DFT results

Within revTPSS, a neutral oxygen vacancy (V_O) (next to 2 Ir and 1 Mo) in MoIr3O8 in R-3 (24-atom cell, chemical potentials of the pure elements) (remark: doubtful: it includes the strain energy of another functional's geometry) is found to have a defect formation energy of 3.9 eV.
Within HSE06 hybrid DFT, a neutral oxygen vacancy (V_O) in AcCuTeO6 in P312 (periodic cell with 27 atoms) is found to have a mean outward shift of the defect site's first shell of neighbours of 0.134 Å and a largest shift of a host atom of 0.595 Å.
A neutral scandium vacancy (V_Sc) (next to 3 As, 2 Ge and 10 Sc) in Sc10Ge3As3 in P-62m (32-atom cell, chemical potentials of the pure elements) was studied in DFT (PBEsol), where its defect formation energy equals 2.7 eV.
Within PBEsol+DMFT, a substitutional iron impurity at the vanadium site (Fe_V) in wolframite-type indium orthovanadate (1 in every 4 substituted) is found to have a largest lasting moment of a d shell in the paramagnet of 2.825 μB and a largest instantaneous moment of a d shell of 3.096 μB.